First-principles data

Compound & Case & Theory & Remark & Distance from Fe to C (the nearest C) [Å] & Distance from Fe to C (the 2nd to 4th nearest C) [Å] \\
\hline
4H-carborundum & substitutional Fe on the Si site, 4H structure, defect on Si_h with net charge +2 and 2 unpaired electrons & DFT (PBEsol) & from a small supercell, whose images affect the defect strongly & 1.85 & 1.86 \\